According to GGA-PBEsol, SiGe5O12 (P1) has a mean electronic relative permittivity of 3.067 and a long-wavelength refractive index (mean over directions) of 1.751.

At the HISS level, LiGeSb (P63mc) shows a volume of 24.2 Å³ per atom.

At the HSE level, TaHf3CN3 (Immm) (remark: doubtful: it includes the strain energy of another functional's geometry) shows an energy of formation of -1.46 eV per atom.

According to r2SCAN+D3(BJ), BiVO5 (C2/c) has a static permittivity of 12.7.